Simulation summary

unsupported 8-cation-layer (101) slab cleaved from ferroelectric o-HfO2 (Pca21), polar axis c, at -1.5% biaxial strain, bare, faces named by its polarization as cut by r²SCAN+rVV10 (remark: not checked against measurements; the film left that phase as it relaxed, and what it became depends on the search) -> mean bond length of O bound to 2 cations (at the polarization's positive face) 1.98 Å, mean Bader charge of O bound to 2 cations (at the polarization's positive face) -1.23 e, mean bond length of O bound to 3 cations (at the polarization's positive face) 2.10 Å, mean Bader charge of O bound to 3 cations (at the polarization's positive face) -1.30 e
isolated slab with 6 metal-atom layers built from bulk P42/nmc Hf0.5Zr0.5O2 in the (101) orientation, indexed on a 3.6 × 3.6 × 5.2 Å cell, Hf and Zr in alternate planes, 1×2 cell, bare by r²SCAN+rVV10 (remark: not checked against measurements) -> mean bond length of O bound to 2 cations (at the face with the higher vacuum level) 2.08 Å, mean Bader charge of O bound to 2 cations (at the face with the higher vacuum level) -1.31 e, mean bond length of O bound to 3 cations (at the face with the higher vacuum level) 2.20 Å, mean Bader charge of O bound to 3 cations (at the face with the higher vacuum level) -1.35 e, mean bond length of O bound to 4 cations (at the face with the higher vacuum level) 2.21 Å, mean Bader charge of O bound to 4 cations (at the face with the higher vacuum level) -1.34 e
a free-standing (111) film of 5 cation layers cut from polar orthorhombic (Pca21) ZrO2, polar axis c, with 1 × (Cl⁻ added on the positive face and H⁺ added on the negative face) per 46 Å² cell by r²SCAN+rVV10 (remark: not checked against measurements) -> mean bond length of O bound to 2 cations (at the polarization's negative face) 2.01 Å, mean Bader charge of O bound to 2 cations (at the polarization's negative face) -1.28 e, mean bond length of O bound to 3 cations (at the polarization's negative face) 2.16 Å, mean Bader charge of O bound to 3 cations (at the polarization's negative face) -1.34 e, mean bond length of O bound to 4 cations (at the polarization's negative face) 2.19 Å, mean Bader charge of O bound to 4 cations (at the polarization's negative face) -1.34 e
freestanding anatase (I41/amd) TiO2 (101) slab with 6 cation layers, 2×1 cell, bare by r²SCAN+rVV10 (remark: not checked against measurements) -> mean bond length of O bound to 2 cations (at the surface) 1.83 Å, mean Bader charge of O bound to 2 cations (at the surface) -1.03 e, mean bond length of O bound to 3 cations (at the surface) 1.97 Å, mean Bader charge of O bound to 3 cations (at the surface) -1.21 e